Simulation summary

compound, symmetry, case, theory, remark, result
CaMgAuIn, Cmc21, -, TM, -, density of states N(E) averaged over approximately EF ± 0.2 eV 0.430 states/eV per atom
Ba-Au-Ga compound Ba₂Au₅Ga, I4mm, "(100) face, 9.8 Å film", HSE06, -, computed electronic band gap 0.00 eV
Cu₂PSe₄, I4̄2m, -, HISS, -, density of states N(E) averaged over approximately EF ± 0.2 eV 0.684 states/eV per atom
Ti3InN, C2/m, "Pb substituting for In, 1 in 6", OFR2, doubtful: it includes the strain energy of another functional's geometry, substitution energy 0.35 eV
GaAlIn₄P₃Sb₃, Pmm2, -, r2SCAN, -, average distance d_avg from In to the 4 nearest atoms 2.692 Å
SrTl₂AsP, P1, -, PBEsol, -, E_f -0.38 eV atom⁻¹
magnesium lanthanum silicide MgLaSi₂, I4₁/amd, "(110) face, 7.6 Å film", HSE06, doubtful, density of states N(E) averaged over approximately EF ± 0.2 eV 0.264 states/eV per atom
In5Ga3P4As4, Cm, -, HLE16, -, computed width of the largest electronic gap close to EF 0.675 eV; computed energy of the lowest unoccupied state relative to the highest occupied state 0.675 eV
La-Pt-Ni-Al compound LaPtNiAl, R3m, "neutral Ni self-interstitial (Niᵢ), 32-atom cell", PBEsol, -, density of states N(E) averaged over approximately EF ± 0.4 eV 0.580 states/eV per atom
Ta-Nb compound Ta₁₀Nb₃, P1̄, "neutral vacant Ta site (Va_Ta) (next to 8 Ta), 26-atom cell, Ta-rich", r2SCAN+SOC, doubtful: it includes the strain energy of another functional's geometry, formation enthalpy 3.05 eV
potassium lanthanum fluoride K₃LaF₆, C2/m, -, r2SCAN, doubtful, mh* (harmonic average over directions) 5.315 m_e
Ag₂SbAlTe₄, I4̄, "substitutional Zn on the Ag site (Zn_Ag) (site 2 of 2), 1 in 10", HSE06, doubtful: it includes the strain energy of another functional's geometry, substitution energy 0.30 eV
Mg2Ni10AsP3, C2, -, HSE03, doubtful: it includes the strain energy of another functional's geometry, energy relative to the composition-weighted average of MgNi₅P₂ and MgNi₅As₂ in their Immm forms 3.284 meV/atom
VW2, I4/mmm, "(001) surface, 18.5 Å film", PBEsol, -, E_vac − EF 4.34 eV
LaScVAsO₈, I4̄m2, -, TPSS, -, computed electronic band gap 3.23 eV
Pd-Au-Al compound Pd₂Au₂Al, I4/mmm, -, r2SCAN+D3(BJ), -, density of states N(E) averaged over approximately EF ± 0.4 eV 0.289 states/eV per atom
Ta-Pt-Al compound TaPtAl, F4̄3m, "(110) face, 19.1 Å film", r2SCAN, -, mean nearest-neighbour (NN) spacing 2.576 Å; vertical distance between the film's topmost and bottommost nuclei 17.03 Å; min. internuclear distance 2.461 Å
Ta-Ni compound Ta₂Ni₃, P4/nmm, "(110) face, 6.6 Å film", r2SCAN, -, E_surf 2.41 J/m2
ZrPtSe₂Te₂, P3m1, "substitutional As on the Se site (As_Se) (next to 3 Zr), 1 in 8", rVV10, -, density of states N(E) averaged over approximately EF ± 0.4 eV 0.246 states/eV per atom
Zr-Ti-Rh compound Zr₂TiRh₃, Immm, "neutral Rh antisite on the Zr site (Rh_Zr), 36-atom cell", HSE12s, -, density of states N(E) averaged over approximately EF ± 0.4 eV 0.434 states/eV per atom
PtSeTe, P3̄m1, "neutral Te self-interstitial (Teᵢ), 24-atom cell, from the pure elements", r2SCAN+rVV10, doubtful: it includes the strain energy of another functional's geometry, formation enthalpy 2.98 eV
Cd₂HgSe₂Te, Cm, "(010) face, 8.8 Å film", SG4, doubtful: it includes the strain energy of another functional's geometry, E_surf 0.21 J/m2
tantalum niobium phosphide Ta₃NbP₄, Imm2, -, HSEsol, -, computed electronic band gap 0.00 eV
beryllium mercury sulfide BeHgS₂, I4̄2d, "(110) face, 5.8 Å film", PBEsol, -, E_vac − E_CBM 4.03 eV
W-Pt-Ni compound WPt₂Ni, -, "(100)-oriented film, about 10 Å thick ({110} on the underlying tetragonal axes)", HSE06, -, density of states N(E) averaged over approximately EF ± 0.2 eV 0.441 states/eV per atom
Zn-Al compound Zn₂Al₃, P3̄m1, "(0001) face, 11.5 Å film", PET-OMAD-S (machine-learned potential), -, E_surf 0.82 J/m2
Ca₃PClI₂, P4/mmm, -, r2SCAN, -, computed electronic band gap 1.70 eV
In3GaN2As2, Cm, "(010) surface, 9.6 Å film", r2SCAN, -, valence band maximum below the vacuum level 5.08 eV
In₄Ga₂PAs₅, C2, "neutral P antisite on the In site (P_In) (next to 3 As and 1 P), 36-atom cell, from the pure elements", r2SCAN, -, formation enthalpy 2.56 eV
La-Y-Ag-Al compound LaYAgAl, F4̄3m, -, LDA, -, density of states N(E) averaged over approximately EF ± 0.2 eV 1.107 states/eV per atom; ⟨vF⟩ 2.007 10⁵ m/s
palladium platinum silicide PdPtSi₄, Fdd2, -, LAK, doubtful: it includes the strain energy of another functional's geometry, E_f -0.12 eV atom⁻¹
IrO2, P42/mnm, "S substituting for O, 1 in 16", r2SCAN, -, substitution energy 2.17 eV